Relaxed structures from a DFT study of O on C's site at the perfect 60° dislocation in C (Fd-3m)

They can include metastable forms and reference structures, such as a clean host or a free molecule. Learned potentials proposed many of the starting structures, and made any amorphous part.

The defect in the dipole's cell (C575O), relaxed in r2SCAN:
576
Lattice="12.0139 -12.4428 -0.6618 14.2418 12.4428 0.4701 0 0 10.0687" pbc="T T T"
C 15.626 -0.13 -0.071
C 12.978 -10.641 0.023
C 14.507 -10.133 0.042
C 10.179 -2.403 0.029
C 14.523 -2.299 0.026
C 11.556 -1.847 -0.009
C 15.982 -1.714 0.03
C 10.144 -10.103 0.055
C 10.249 -8.561 0.096
C 14.615 -8.58 0.076
C 16.135 -8.085 0.109
C 11.711 -8.047 0.08
C 11.748 -6.501 0.09
C 16.156 -6.497 0.116
C 8.883 -6.015 0.146
C 13.203 -5.975 0.082
C 8.872 -4.512 0.13
C 13.174 -4.415 0.066
C 17.629 -4.349 0.143
C 10.27 -3.95 0.081
C 14.624 -3.874 0.067
C 7.422 -2.124 0.141
C 7.447 -6.502 0.218
C 17.649 -5.968 0.158
C 19.136 -3.781 0.195
C 19.111 -2.145 0.198
C 7.205 -0.684 0.197
C 6.018 -4.049 0.324
C 20.812 -1.673 0.319
C 4.585 -4.478 0.391
C 6.042 -2.592 0.358
C 25.5 -0.261 0.429
C 21.143 -0.127 0.374
C 22.678 0.307 0.425
C 3.331 -1.868 0.521
C 22.923 1.857 0.538
C 3.571 -0.316 0.631
C 0.761 0.255 0.635
C 5.082 0.116 0.695
C 20.204 2.542 0.703
C 20.229 4.01 0.736
C 21.667 4.451 0.668
C 5.439 1.659 0.755
C 18.807 6.477 0.839
C 18.839 2.011 0.941
C 7.199 2.147 0.906
C 7.139 3.773 0.886
C 8.642 4.352 0.933
C 17.385 4.485 0.923
C 8.617 5.961 0.917
C 17.375 5.992 0.908
C 10.328 1.781 1.044
C 11.753 2.337 1.044
C 16.05 2.437 1.03
C 11.648 3.894 1.001
C 15.975 3.96 0.983
C 13.088 4.429 0.999
C 13.06 5.98 0.983
C 10.109 6.494 0.955
C 14.512 6.502 0.972
C 14.55 8.044 0.983
C 10.13 8.077 0.962
C 11.648 8.575 0.992
C 16.01 8.552 0.965
C 11.755 10.127 1.024
C 16.114 10.094 1.005
C 13.283 10.635 1.041
C 9.231 -0.342 1.145
C 10.582 0.223 1.131
C 14.679 1.866 1.074
C 13.499 -0.251 1.184
C 14.875 0.307 1.169
C 10.81 -10.628 1.292
C 12.301 -10.115 1.293
C 12.412 -8.567 1.327
C 13.901 -8.053 1.334
C 13.934 -6.494 1.343
C 11.002 -4.451 1.339
C 15.382 -4.395 1.344
C 12.421 -3.912 1.315
C 12.317 -2.357 1.268
C 16.779 -2.261 1.348
C 9.447 -1.921 1.284
C 13.724 -1.81 1.255
C 19.125 0.596 1.307
C 9.56 -8.036 1.376
C 9.594 -6.516 1.389
C 18.396 -6.504 1.442
C 11.027 -5.991 1.356
C 15.412 -5.974 1.359
C 8.167 -4.054 1.416
C 16.855 -3.844 1.371
C 8.13 -2.587 1.358
C 6.73 -6.01 1.518
C 6.737 -4.533 1.531
C 19.889 -4.332 1.487
C 18.324 -1.728 1.466
C 21.416 -3.829 1.551
C 21.498 -2.255 1.585
C 23.088 -1.778 1.628
C 18.157 -0.253 1.585
C 20.567 0.499 1.636
C 3.892 -3.945 1.687
C 3.96 -2.428 1.738
C 5.364 -2.015 1.701
C 23.324 -0.235 1.677
C 24.843 0.267 1.7
C 22.286 2.411 1.838
C 7.13 -0.625 1.897
C 5.662 -0.499 1.935
C 1.42 -0.274 1.885
C 2.942 0.225 1.91
C 20.869 1.993 1.875
C 22.361 3.929 1.887
C 3.175 1.768 1.961
C 4.77 2.238 2.01
C 4.851 3.815 2.042
C 19.52 4.5 2.047
C 6.382 4.309 2.112
C 19.525 5.982 2.058
C 8.034 1.68 2.228
C 18.154 2.487 2.225
C 9.418 3.849 2.221
C 18.104 3.996 2.169
C 10.885 4.402 2.242
C 15.249 4.457 2.24
C 10.853 5.973 2.227
C 15.229 5.991 2.223
C 7.87 6.49 2.151
C 12.329 6.495 2.24
C 16.663 6.508 2.184
C 16.696 8.025 2.199
C 12.362 8.05 2.249
C 8.338 0.148 2.303
C 12.528 1.822 2.33
C 16.824 1.89 2.281
C 9.515 2.282 2.26
C 13.929 2.366 2.314
C 13.832 3.919 2.266
C 13.85 8.563 2.253
C 13.962 10.11 2.288
C 15.452 10.621 2.288
C 11.342 -0.287 2.426
C 12.727 0.261 2.411
C 17.081 0.335 2.433
C 12.977 -10.641 2.54
C 14.505 -2.334 2.539
C 11.557 -1.849 2.512
C 15.94 -1.783 2.547
C 15.703 -0.23 2.452
C 10.147 -10.103 2.571
C 14.504 -10.133 2.559
C 10.25 -8.56 2.612
C 14.614 -8.581 2.592
C 16.133 -8.086 2.626
C 11.71 -8.049 2.596
C 11.746 -6.504 2.607
C 16.153 -6.502 2.633
C 13.199 -5.981 2.598
C 13.168 -4.427 2.582
C 10.271 -3.952 2.602
C 14.61 -3.893 2.582
C 10.181 -2.405 2.55
C 7.385 -2.045 2.57
C 7.449 -6.502 2.737
C 8.886 -6.017 2.671
C 17.646 -5.975 2.675
C 8.875 -4.518 2.657
C 17.624 -4.368 2.664
C 19.139 -3.816 2.73
C 19.097 -2.23 2.732
C 6.021 -4.029 2.836
C 20.812 -1.689 2.844
C 4.587 -4.467 2.905
C 6.04 -2.554 2.86
C 25.503 -0.261 2.946
C 21.124 -0.136 2.893
C 22.679 0.306 2.947
C 3.339 -1.869 3.044
C 22.927 1.858 3.055
C 3.596 -0.322 3.164
C 5.182 0.117 3.232
C 0.758 0.255 3.152
C 20.218 2.537 3.231
C 21.671 4.452 3.186
C 5.472 1.66 3.277
C 20.236 4.012 3.255
C 7.194 2.141 3.424
C 7.141 3.772 3.406
C 17.381 4.507 3.43
C 8.618 5.959 3.436
C 17.372 6.006 3.419
C 18.808 6.487 3.352
C 18.866 2.028 3.515
C 16.072 2.393 3.534
C 11.647 3.891 3.519
C 15.984 3.945 3.487
C 8.642 4.35 3.451
C 13.089 4.427 3.517
C 13.06 5.98 3.501
C 10.11 6.492 3.473
C 14.513 6.502 3.49
C 14.55 8.045 3.501
C 10.132 8.074 3.481
C 11.649 8.574 3.51
C 16.011 8.553 3.483
C 11.759 10.125 3.542
C 16.116 10.095 3.526
C 10.536 0.221 3.637
C 10.319 1.777 3.559
C 14.694 1.846 3.58
C 11.75 2.332 3.562
C 13.285 10.634 3.558
C 9.143 -0.362 3.655
C 13.513 -0.26 3.689
C 14.901 0.283 3.671
C 10.811 -10.628 3.81
C 12.301 -10.116 3.811
C 12.411 -8.568 3.845
C 12.42 -3.917 3.833
C 12.316 -2.362 3.785
C 9.428 -1.907 3.793
C 13.72 -1.822 3.77
C 17.909 -0.177 3.827
C 13.899 -8.056 3.852
C 9.564 -8.036 3.894
C 9.597 -6.52 3.907
C 13.93 -6.5 3.861
C 11.028 -5.993 3.873
C 15.406 -5.981 3.877
C 11.003 -4.454 3.857
C 15.372 -4.41 3.862
C 8.149 -4.015 3.919
C 16.84 -3.864 3.889
C 8.095 -2.501 3.86
C 16.74 -2.298 3.853
C 18.229 -1.717 3.9
C 18.395 -6.508 3.961
C 6.732 -6 4.031
C 6.734 -4.521 4.043
C 19.888 -4.343 4.008
C 21.417 -3.833 4.07
C 21.503 -2.257 4.102
C 23.094 -1.779 4.145
C 3.9 -3.94 4.206
C 5.408 -2.007 4.227
C 23.332 -0.235 4.195
C 24.847 0.266 4.217
C 20.602 0.484 4.168
C 19.124 0.606 4.197
C 3.981 -2.42 4.26
C 1.416 -0.274 4.397
C 2.932 0.225 4.419
C 20.894 2.002 4.393
C 22.3 2.416 4.357
C 22.367 3.933 4.405
C 5.758 -0.533 4.513
C 3.173 1.768 4.473
C 4.771 2.241 4.524
C 4.85 3.815 4.558
C 6.381 4.31 4.629
C 19.52 4.519 4.557
C 19.527 5.995 4.571
C 18.124 2.575 4.721
C 9.416 3.845 4.739
C 18.088 4.043 4.669
C 10.853 5.971 4.744
C 15.232 5.988 4.737
C 7.871 6.485 4.673
C 16.664 6.51 4.702
C 16.7 8.029 4.717
C 8.034 1.657 4.756
C 12.533 1.819 4.843
C 16.806 1.911 4.8
C 9.514 2.273 4.779
C 13.938 2.358 4.824
C 13.837 3.913 4.78
C 10.884 4.4 4.759
C 15.255 4.447 4.751
C 12.329 6.494 4.757
C 12.363 8.05 4.767
C 13.85 8.563 4.771
C 13.961 10.11 4.805
C 15.449 10.621 4.805
C 11.345 -0.29 4.934
C 8.391 0.105 4.891
C 12.735 0.258 4.916
C 11.556 -1.849 5.025
C 15.663 -0.231 4.966
C 17.016 0.326 4.951
C 12.979 -10.641 5.059
C 10.148 -10.102 5.092
C 14.507 -10.135 5.078
C 10.25 -8.561 5.131
C 14.614 -8.582 5.111
C 16.133 -8.088 5.144
C 11.71 -8.049 5.115
C 11.745 -6.505 5.125
C 13.197 -5.983 5.117
C 13.165 -4.429 5.101
C 10.271 -3.949 5.115
C 14.606 -3.898 5.102
C 10.179 -2.403 5.064
C 14.496 -2.34 5.058
C 15.922 -1.79 5.061
C 16.152 -6.504 5.151
C 8.886 -6.01 5.18
C 17.645 -5.976 5.194
C 8.874 -4.509 5.165
C 17.618 -4.367 5.178
C 19.125 -3.797 5.228
C 19.058 -2.173 5.207
C 7.423 -2.123 5.175
C 7.205 -0.684 5.232
C 7.452 -6.493 5.252
C 4.585 -4.474 5.425
C 6.018 -4.047 5.359
C 6.042 -2.591 5.392
C 20.83 -1.672 5.352
C 21.183 -0.127 5.407
C 25.504 -0.262 5.466
C 22.695 0.307 5.469
C 3.331 -1.868 5.556
C 22.931 1.859 5.575
C 3.57 -0.316 5.665
C 5.081 0.116 5.729
C 0.762 0.254 5.671
C 20.216 2.581 5.728
C 21.674 4.464 5.7
C 5.439 1.658 5.79
C 20.24 4.038 5.764
C 19.048 0.675 5.885
C 7.199 2.147 5.941
C 18.832 2.119 5.933
C 7.139 3.772 5.921
C 17.371 6.005 5.942
C 18.806 6.485 5.872
C 11.649 3.893 6.034
C 15.983 3.947 6.007
C 8.642 4.349 5.968
C 13.09 4.427 6.031
C 17.38 4.508 5.953
C 8.618 5.955 5.953
C 13.061 5.979 6.016
C 10.11 6.491 5.991
C 14.513 6.502 6.004
C 14.551 8.044 6.016
C 10.132 8.074 5.998
C 11.65 8.574 6.028
C 16.01 8.552 6
C 16.114 10.094 6.04
C 10.329 1.78 6.077
C 14.693 1.847 6.099
C 11.754 2.335 6.076
C 16.07 2.398 6.055
C 11.759 10.125 6.061
C 13.286 10.635 6.077
C 9.232 -0.342 6.179
C 13.512 -0.26 6.214
C 17.85 -0.112 6.215
C 10.583 0.222 6.165
C 14.902 0.287 6.196
C 10.811 -10.628 6.329
C 12.301 -10.116 6.329
C 12.314 -2.361 6.305
C 9.448 -1.921 6.319
C 13.72 -1.821 6.29
C 12.411 -8.568 6.363
C 13.899 -8.055 6.37
C 9.559 -8.036 6.41
C 9.594 -6.516 6.424
C 13.931 -6.498 6.379
C 11.026 -5.992 6.391
C 15.407 -5.978 6.396
C 11.001 -4.452 6.375
C 15.374 -4.405 6.38
C 12.419 -3.916 6.351
C 16.843 -3.854 6.405
C 8.131 -2.585 6.393
C 16.743 -2.282 6.362
C 18.224 -1.679 6.378
C 18.395 -6.506 6.478
C 19.885 -4.334 6.514
C 8.168 -4.052 6.451
C 6.732 -6.005 6.552
C 6.738 -4.53 6.566
C 21.414 -3.829 6.583
C 21.496 -2.252 6.616
C 20.506 0.522 6.613
C 3.892 -3.945 6.723
C 5.364 -2.015 6.736
C 23.091 -1.777 6.664
C 23.329 -0.234 6.716
C 24.845 0.267 6.738
C 3.96 -2.427 6.773
C 7.13 -0.625 6.932
C 1.421 -0.275 6.921
C 2.943 0.225 6.946
C 20.852 1.999 6.895
C 22.279 2.41 6.867
C 22.359 3.931 6.92
C 5.662 -0.499 6.969
C 3.175 1.768 6.997
C 4.77 2.238 7.045
C 4.851 3.814 7.077
C 6.381 4.308 7.147
C 19.522 4.515 7.077
C 19.526 5.991 7.092
C 18.151 2.522 7.227
C 18.102 4.018 7.19
C 7.869 6.488 7.184
C 16.662 6.509 7.221
C 16.696 8.026 7.236
C 8.339 0.148 7.337
C 8.034 1.679 7.262
C 16.821 1.91 7.321
C 9.515 2.281 7.295
C 13.928 2.364 7.337
C 9.418 3.848 7.255
C 13.832 3.918 7.294
C 10.885 4.402 7.276
C 15.249 4.458 7.265
C 10.854 5.972 7.261
C 15.229 5.991 7.253
C 12.33 6.494 7.274
C 12.363 8.05 7.284
C 13.851 8.563 7.288
C 13.963 10.11 7.323
C 15.453 10.621 7.324
C 12.728 0.26 7.439
C 12.527 1.822 7.358
C 11.557 -1.849 7.548
C 11.343 -0.288 7.457
C 15.712 -0.22 7.496
C 17.103 0.349 7.453
C 12.977 -10.64 7.576
C 10.141 -10.103 7.605
C 14.505 -10.132 7.595
C 10.247 -8.561 7.647
C 14.614 -8.58 7.628
C 11.709 -8.048 7.632
C 11.746 -6.504 7.642
C 13.199 -5.98 7.635
C 13.169 -4.425 7.619
C 10.271 -3.952 7.638
C 14.612 -3.889 7.62
C 10.182 -2.405 7.586
C 14.507 -2.329 7.577
C 7.385 -2.045 7.605
C 15.941 -1.771 7.581
C 16.133 -8.084 7.662
C 16.154 -6.499 7.669
C 8.886 -6.016 7.707
C 17.646 -5.97 7.711
C 8.875 -4.518 7.693
C 17.623 -4.356 7.694
C 19.131 -3.797 7.734
C 19.088 -2.19 7.713
C 7.45 -6.5 7.772
C 4.587 -4.468 7.942
C 6.021 -4.03 7.871
C 6.04 -2.555 7.895
C 20.794 -1.675 7.862
C 21.085 -0.124 7.907
C 25.503 -0.261 7.982
C 22.662 0.312 7.972
C 3.339 -1.869 8.079
C 22.915 1.858 8.087
C 3.596 -0.322 8.199
C 0.758 0.255 8.187
C 20.216 2.557 8.249
C 21.67 4.456 8.22
C 5.183 0.117 8.267
C 5.472 1.66 8.312
C 20.237 4.021 8.284
C 18.861 2.042 8.449
C 7.141 3.773 8.441
C 18.808 6.485 8.39
C 18.144 -0.211 8.518
C 7.195 2.141 8.458
C 15.974 3.962 8.513
C 8.642 4.351 8.485
C 13.088 4.428 8.548
C 17.383 4.495 8.467
C 8.617 5.961 8.469
C 13.06 5.98 8.534
C 17.375 5.999 8.459
C 10.109 6.494 8.507
C 14.512 6.502 8.523
C 14.551 8.044 8.535
C 10.13 8.076 8.513
C 11.648 8.574 8.544
C 16.012 8.552 8.519
C 10.318 1.777 8.592
C 14.678 1.864 8.604
C 11.749 2.333 8.594
C 16.047 2.436 8.551
C 11.647 3.892 8.552
C 11.757 10.126 8.577
C 16.117 10.094 8.562
C 13.284 10.634 8.594
C 9.143 -0.363 8.688
C 13.504 -0.251 8.717
C 10.536 0.222 8.67
C 14.881 0.304 8.696
C 10.807 -10.628 8.843
C 12.299 -10.115 8.845
C 12.32 -2.357 8.822
C 9.428 -1.907 8.827
C 13.726 -1.809 8.805
C 19.108 0.622 8.763
C 12.411 -8.566 8.88
C 13.901 -8.053 8.887
C 9.56 -8.038 8.928
C 9.595 -6.521 8.942
C 13.934 -6.493 8.896
C 11.028 -5.992 8.909
C 15.412 -5.972 8.914
C 11.004 -4.452 8.892
C 15.383 -4.391 8.898
C 12.423 -3.912 8.869
C 16.854 -3.836 8.925
C 8.094 -2.502 8.894
C 16.769 -2.246 8.883
C 18.272 -1.678 8.896
C 18.396 -6.501 8.994
C 19.886 -4.324 9.034
C 8.147 -4.017 8.954
C 6.729 -6.006 9.067
C 6.732 -4.525 9.078
C 21.414 -3.825 9.099
C 21.493 -2.249 9.13
C 3.9 -3.942 9.242
C 23.085 -1.776 9.176
C 23.316 -0.233 9.224
C 24.84 0.268 9.249
C 20.537 0.515 9.207
C 3.982 -2.421 9.295
C 5.408 -2.008 9.261
C 1.416 -0.274 9.431
C 20.866 1.999 9.427
C 22.283 2.411 9.389
C 22.361 3.928 9.439
C 5.758 -0.534 9.548
C 2.933 0.225 9.454
C 3.174 1.769 9.507
C 4.771 2.242 9.558
C 4.851 3.817 9.592
C 19.516 4.5 9.595
C 19.522 5.982 9.609
C 18.128 2.478 9.749
C 18.095 3.992 9.71
C 6.382 4.312 9.663
C 7.869 6.493 9.703
C 16.666 6.504 9.738
C 8.034 1.657 9.791
C 16.729 1.982 9.819
C 9.513 2.273 9.813
C 9.416 3.846 9.773
C 13.832 3.92 9.814
C 10.884 4.401 9.793
C 15.249 4.457 9.787
C 10.852 5.973 9.778
C 15.23 5.991 9.773
C 12.328 6.495 9.791
C 16.701 8.026 9.753
C 12.362 8.05 9.801
C 13.849 8.563 9.805
C 13.96 10.11 9.839
C 15.449 10.621 9.839
C 8.391 0.105 9.925
C 12.728 0.264 9.949
C 12.526 1.824 9.877
C 13.927 2.369 9.858
C 11.341 -0.287 9.967
O 16.797 0.59 9.967
